rhombohedral Pt8Zn intermetallic (space group R-3) | DFT-r2SCAN | formation energy: -0.16 eV per atom
monoclinic Ce2IrAg intermetallic (space group P21/m) | DFT-r2SCAN | formation energy: -0.52 eV per atom
triclinic Ba8Sr7HgO32 (space group P1) | DFT-r2SCAN | formation energy: -1.94 eV per atom
AgTa3O8 (space group Ibam) | DFT-r2SCAN | formation energy: -2.73 eV per atom
trigonal lithium lead telluride Li2PbTe2 (space group P-3m1) | DFT-r2SCAN | formation energy: -0.90 eV per atom
orthorhombic Ge2Si5H2 (space group Cmcm) | r2SCAN+D4 | formation energy: 0.03 eV per atom
monoclinic CaHg2Cd2O5HF (space group C2/m) | r2SCAN+rVV10 | formation energy: -1.53 eV per atom
monoclinic calcium vanadium oxide CaV7O8 (space group C2/m) | r2SCAN+U | formation energy: -2.26 eV per atom
hexagonal ordered HfSb0.5As0.5 (space group P-6m2) | DFT-r2SCAN | formation energy: -0.82 eV per atom
orthorhombic Al2CuPN4 (space group Pmn21) | DFT-r2SCAN | formation energy: -1.00 eV per atom
monoclinic scandium hafnium nitride ScHf8N11 (space group Cm) | DFT-r2SCAN | formation energy: -1.89 eV per atom
tetragonal Co2Rh intermetallic (space group I4/mmm) | DFT-r2SCAN | formation energy: -0.01 eV per atom
Pt8Zr33N30 (space group P-1) | DFT-r2SCAN | formation energy: -1.75 eV per atom
orthorhombic BaSb2Te4 (space group Cmcm) | r2SCAN+rVV10 | formation energy: -0.63 eV per atom
orthorhombic CdGeN2 (space group Pna21) | DFT-r2SCAN | formation energy: -0.11 eV per atom
Sr23CePoTe7O48 (space group P-1) | r2SCANh | formation energy: -2.54 eV per atom